With DFT (r2SCAN), we obtain for Bi substituting for Sr in Sr2CuO3 in Immm (1 in 10) a substitution energy E$_{sub}$ of 4.49 eV.